DFT results

Within HSE06 hybrid DFT, Ba substituting for Ca (next to 1 Ca, 12 Pt and 3 Sr) in SrCa3Pt8 in Cm (1 in 9) is found to have a density of states within about 0.4 eV of the Fermi energy of 0.459 states/eV per atom.
A hafnium-for-lanthanum substitution in Rb3LaCl6 in R-3, no. 148 (1 in 4) was studied in HSE06 hybrid DFT, where its calculated widest band gap in the vicinity of the Fermi level equals 4.728 eV, its calculated energy separation between the highest filled and lowest empty states equals 1.675 eV, its net magnetic moment of the simulation cell (spin only) equals 1 μ_B and its maximum site-projected spin moment equals 0.573 μ_B.